First-principles data

With DFT (r2SCAN), we obtain for Re at a substitutional site (ReC) in cubic diamond (C) a QTAIM charge of the Re atom with the defect in the +1 charge state of 1.40 e, a QTAIM charge of the Re atom with the defect in the 0 charge state of 1.13 e and a QTAIM charge of the Re atom with the defect in the -1 charge state of 0.87 e.